compound & symmetry & system & method & remark & result \\
\hline
an adlayer of atomic N on Al/Ni-terminated NiAl(110) & - & 0.94 nm² cell & RPBE//rev-vdW-DF2 & not checked against measurements; the surface itself rearranges; at best metastable in rev-vdW-DF2 & ΔEf per adsorbate at 12.8 nm^-2 vs. N2(g), mean 0.51 eV; ΔEf per adsorbate at 13.8 nm^-2 vs. N2(g), mean 0.60 eV \\
BN & F-43m & Ni on B's site, with the pure elements as reservoirs & r2SCAN with HSE06 band edges & not converged with the cell's size; not checked against measurements & formation energy with the Fermi level at midgap 6.89 eV; thermodynamically stable charge state at EF = E_VBM + Eg/2 0.00 e \\
rock salt AlN with Ca on 12.5% of the cation sites and Hf on 12.5% of the cation sites & - & stress-free, one quasi-random Al36Ca6Hf6N48 cell & LDA & not checked against measurements & lattice parameter a 4.204 Å \\
a-In–Ga–Zn–O with cation ratio In:Ga:Zn = 2:1:1 & - & O atom (of a hydroxyl; neighbours In at 2.13 Å (which has 4 O), In at 2.39 Å (6 O), In at 2.57 Å (6 O); H at 0.968 Å; 0.97 Å from the defect) at interstitial H (charge +1; as a hydroxyl; nearest metals In at 2.6 Å, In at 2.8 Å, In at 2.8 Å, In at 3.0 Å and Ga at 3.1 Å) & LAK ΔSCF on r2SCAN geometries & a learned potential made the glass; without the cell's charged background, about 0.2 eV higher per unit of positive charge & O 1s core-level binding energy shift relative to the O average in the defect-free film 2.08 eV \\
[Au(OH)2]⁻ in aqueous solution & - & linear, spin multiplicity 1 & B3LYP-D4/C-PCM with no outer waters & - & length of the O–H bond to the most positive H atom 0.969 Å; zero-point vibrational energy (ZPVE) 63.9 kJ mol⁻¹; harmonic wavenumber of the Au–ligand breathing mode (symmetric stretch) 503 cm^-1; number of atoms directly bonded to the gold atom 2 \\
bare TiN(100) & - & reaction [CH3O]* + Ru(EtCp)2 → EtCp* + [CH3O]Ru(EtCp)* (Ru(EtCp)2 = bis(ethylcyclopentadienyl)ruthenium) at a full inhibitor layer of trimethoxy(phenyl)silane (bound by SiPh(OMe)3 → SiC8H11O2* + CH3O*; 1.1 per nm²), less one molecule per cell,, 1.78 nm² cell, gas at 10 Pa & transition-state theory on r2SCAN+rVV10 & not checked against measurements; an unconfirmed saddle; its electronic state is in doubt; the product can fall back, so it assumes a further step that takes 1 s; the separated products may be too high; with estimated vibrations & log10(net TOF / s⁻¹) at 150 °C, without competing reactions -19.6; log10(net TOF / s⁻¹) at 250 °C, without competing reactions -18.5; log10(net TOF / s⁻¹) at 350 °C, without competing reactions -17.8 \\
Cu(111) surface carrying 1.5 adsorbed chlorine atoms per nm², with no termination before adsorption & - & reaction Cl(g) → Cl(surface), surface area of 0.66 nm² per cell & r2SCAN+rVV10 & this method missed its lab check & ΔEr averaged over coverage from 0 to this value -3.61 eV \\
clean β-Ga2O3(010) & - & reaction Ga* + TaF5(g) → [1 Ta in Ga's place, with 2 F adsorbed]* + GaF3(g) at a top Ga atom (originally bonded to 3 O), surface area of 1.37 nm² per cell & rev-vdW-DF2//r2SCAN+rVV10 & not checked against measurements; the surface is metastable, as it has a lower form & energy change of the conversion reaction -1.43 eV \\